First-principles data

formula, symmetry, theory, result
Ga₂At₃, "I4₁/amd, tetragonal", GGA-PBEsol, density 7.345 g cm⁻³; mean distance to the closest neighbouring atom 3.278 Å; lattice constant a 6.505 Å; unit cell dimension c 16.44 Å; average nearest-neighbor distance at the 11-coordinate Ga site 3.650 Å
MgZrFe4, F-43m, r²SCAN, density 6.525 g cm⁻³; mean distance to the closest neighbouring atom 2.612 Å; lattice constant a 7.013 Å; average nearest-neighbor distance at the 16-coordinate Zr site 2.939 Å
NaKZnS₂, "P3m1, trigonal", HSE, density 2.593 g cm⁻³; mean distance to the closest neighbouring atom 2.643 Å; lattice constant a 4.736 Å; unit cell dimension c 6.317 Å; average nearest-neighbor distance at the 7-coordinate K site 3.035 Å
CsRbAu₂Cl₂F₄, "Cm, monoclinic", r²SCAN, density 4.915 g cm⁻³; mean distance to the closest neighbouring atom 2.252 Å; lattice constant a 9.852 Å; unit cell dimension b 6.388 Å; unit cell dimension c 8.858 Å; lattice angle β of the conventional cell 113.0 degrees